{"compound": "bare W(110) slab", "system": "dichlorodimethylsilane adsorbed, 1.13 nm² periodic slab model", "method": "r2SCAN+rVV10", "energy of molecular adsorption, with negative values meaning bound [eV]": -0.84}
{"compound": "a-SiO₂ (F coverage: 4.1 nm⁻²)", "system": "(dimethylamino)trimethylsilane adsorbed, 1.45 nm² periodic slab model", "method": "ωB97M-V//r2SCAN+rVV10", "remark": "not checked against measurements; one patch of a glass that a learned potential made; the slab has a lower form", "energy of molecular adsorption, with negative values meaning bound [eV]": -0.72}